Computed values

* Hf2V2O9 (hafnium vanadium oxide) (Cmce): r²SCAN+U net magnetization 0.00 Bohr magnetons per atom
* Cs6K4Pd3Pt2C10 (P1): DFT (r2SCAN) cell volume per atom 27.4 Å³ per atom
* Sb2Te5 (R-3m): r²SCAN, from the Fermi surface r2SCAN mean plasma frequency ωp 8.27 eV
* Li2H (lithium hydride) (Pbcn): r²SCAN+rVV10, from the optical spectrum free-carrier plasma frequency ωp 4.15 eV
* intermetallic Cu2In3Al (P-4m2): DFT (r2SCAN) density ρ 7.09 g cm⁻³, energy relative to competing phases 54 meV/atom, cohesive energy per atom 3.16 eV/atom, DOS(EF) 0.30 per eV per atom
* MgSc2O4 (magnesium scandium oxide) (Fd-3m): DFT (r2SCAN) cell volume per atom 11.9 Å³ per atom
* Zr2B2N (P-6m2): DFT (r2SCAN) cell volume per atom 11.2 Å³ per atom
* Na16In4GeTe12 (I23), gap: HSE06, wavelength: 248, thickness: 500: r²SCAN with spin-orbit coupling, by independent particles and with the shift to HSE06's gap, at long wavelengths zero-frequency IPA refractive index n(0) including spin–orbit interaction 2.51, zero-frequency IPA birefringence including spin–orbit interaction 0.000